Crystal	Symmetry	Case	Functional	Energy relative to the unstrained cell [meV/atom]	Shear stress [GPa]
LiAu6Cd	P4/mmm	+1.5% shear strain between [110] and [001]	GGA-PBEsol	0.331	0.440